crystal & space group & case & functional & remark & result \\
\hline
PbSnTeSe & Pmm2 & uniaxially strained by -1% along [100] & CAM-B3LYP & doubtful & calculated electronic band gap 2.8 eV \\
C$_5$H$_5$Br$_2$N & Pca2$_1$ & - & vdW-DF3-opt2 & - & calculated electronic band gap 2.4 eV \\
Nd$_2$MnReGe$_2$ & P-4m2 & - & PET-OMat-S (machine-learned potential) & - & enthalpy of formation -0.4 eV/atom \\
PbSn$_2$HgSe$_4$ & Imma & Imma atomic arrangement with 46% mixed pairs & HSE06 & - & calculated electronic band gap 0.0 eV \\
RbKSnCl$_6$ & I-4 & - & r2SCAN & - & volume per atom 29 Å³/atom \\
UAu$_2$ & Cmmm & - & rev-vdW-DF2 & doubtful: it includes the strain energy of another functional's geometry & enthalpy of formation -0.3 eV/atom \\
HgB$_2$GeO$_6$ & R-3 & - & r2SCAN & - & a-axis lattice constant 4.744 Å; c lattice constant 15.54 Å; density 6.430 g/cm³; average nearest-neighbor distance 1.530 Å; minimum first-shell coordination distance d$_{min}$ of O 1.377 Å; maximum first-shell bond length around oxygen 1.377 Å \\
CaCd2AsSb & P3m1 & - & PET-OMat-S (machine-learned potential) & - & incompressibility 43 GPa \\
Nb$_2$W$_4$Mo$_3$ & P-3m1 & - & HSE06 & - & mean density of states in a window of roughly ±0.2 eV centred on E$_F$ 0.319 states/eV per atom \\
NiN$_4$H$_6$O$_4$ & C2/m & at a pressure of 6 GPa & r2SCAN+rVV10 & - & average electron effective mass 1.29 m_e \\
beta-stannous sulfide & - & uniaxially strained by -0.8% along [010] & r2SCAN+rVV10 & - & maximum first-shell bond length around tin 2.893 Å; mean ε$_{trans}$ 0.078 % \\
CoAg$_6$ & R-3m & - & vdW-DF2 & - & net spin moment 0.2 μB per atom \\
Ni$_2$InBi & P4mm & - & PBEsol & without LO-TO splitting & maximum zone-center phonon frequency (no LO-TO splitting) 212 cm-1 \\
MgCd2Hg2Se5 & I-4m2 & +0.8% biaxial strain in the (001) plane & HSE06 & - & relative change in the (001) interplanar spacing -1.128 % \\
ZrNbMo$_2$Cr$_4$C$_4$ & I4mm & - & HISS & - & mean density of states in a window of roughly ±0.4 eV centred on E$_F$ 0.427 states/eV per atom \\
BeZn$_2$Te$_3$ & Cmc2$_1$ & - & LDA & - & volume per atom 25 Å³/atom \\